DFT results

According to r2SCAN+rVV10, the reaction Ru(EtCp)2 → C14H17Ru* + H* (by C-H scission; Ru(EtCp)2 = bis(ethylcyclopentadienyl)ruthenium) at a full inhibitor layer of (dimethylamino)dimethyl(octyl)silane (bound by SiMe2(nOct)(NMe2) → SiC12H28N* + ½ H2; 1.9 per nm²) on clean Ru(0001) (1.57 nm² cell) has a transition-state Bader charge of the reacting C atom of -0.26 e and a transition-state Bader charge of the reacting H atom of -0.02 e.